DFT results

| crystal | symmetry | system | functional | remark | result |
|---|---|---|---|---|---|
| Ba₂ZrTiSe₆ | Pmm2 | - | DFT-LDA | doubtful: the k-mesh, or the interpolation on it, may be too coarse | density of states within about 0.2 eV of the Fermi level 0.166 states/eV per atom |
| AuInSbCl | R3m | external pressure of 1.5 GPa | GGA-PBE | - | volume 27 Å³ per atom |
| Be₂NiZnAl₂ | Pm | - | GGA-PBE | - | volume 13 Å³ per atom |
| CaRhO₂S | P4/mmm | - | MACE-MPA-0 (machine-learned potential) | - | formation energy -1.2 eV per atom |